## NaYO₂ (space group #15), neutral interstitial H, 32 atoms/cell
PBEsol results
largest shift of a host atom: 0.317 Å

## UIr₂Ge₂ (space group #129), (100) surface plane, t_film = 8.3 Å
LDA results
remark: not the ground state; doubtful: the result may have an error that comes from the set-up or the analysis
largest spin moment on one atom: 1.480 μB

## HfCo₄Ga₃ (space group #123)
MS2 results
density of states within about 0.4 eV of the Fermi level: 0.541 states/eV per atom

## NiAuIn₄ (space group #123)
AM05 results
density of states within about 0.2 eV of the Fermi level: 0.369 states/eV per atom